## Cs<sub>6</sub>W<sub>2</sub>MoO<sub>12</sub> [Fddd, orthorhombic]
r²SCAN results
formation energy from the elements: -2.33 eV per atom

## Ba2As2O7 [C2]
HSE results
calculated band gap: 5.50 eV